Calculated properties

When SrLaCuTiO6 (411) [No. 13] is calculated with DFT (r2SCAN), the work function is 5.5 eV.
When the (111) surface of CaSc4O6 [C2/m] is calculated with DFT (r2SCAN), the work function is 2.8 eV.
When Cs2AuH2 (310) [No. 64] is calculated with r²SCAN+rVV10, the work function is 1.8 eV.
When ZrNi4Sn (100) [No. 216] is calculated with DFT (r2SCAN), the work function is 3.8 eV.
When Ba5Pt2Ga2O5 (112) [No. 129] is calculated with DFT (r2SCAN), the work function is 1.9 eV.
We ran DFT (r2SCAN) on Fe3C-type Pt3Si (021) and found that its work function is 5.3 eV.
We ran DFT-PBEsol on ordered Ti3In0.5Ga0.5 (321) [No. 200] and found that its work function is 3.7 eV.
We ran r²SCAN+rVV10 on RhPb (10-12) [No. 191] and found that its work function is 4.4 eV.
We ran DFT (r2SCAN) on the (121) surface of ZrWMn [Imma] and found that its work function is 3.9 eV.
We ran DFT (r2SCAN) on Sc2CO (10-14) [No. 166] and found that its work function is 3.3 eV.
We ran DFT (r2SCAN) on B2 YIr (110) and found that its work function is 3.7 eV.
When the (001) surface of HfAl2 [I41/amd] is calculated with DFT (r2SCAN), the work function is 4.2 eV.
When TaOsIr (103) [No. 62] is calculated with DFT (r2SCAN), the work function is 4.7 eV.
When Y4GaN3 (10-12) [No. 194] is calculated with DFT (r2SCAN), the work function is 2.8 eV.
When Hf5Si3 (10-11) [No. 193] is calculated with DFT (r2SCAN), the work function is 3.6 eV.
We ran DFT (r2SCAN) on YPt3Cu6Au3 (100) [No. 44] and found that its work function is 4.6 eV.